LiCu2VS3Se in Cm, No. 8; r2SCAN+SOC; energy of mixing from Cu3VS3Se and Li3VS3Se in the R3m structure: -4.363 meV/atom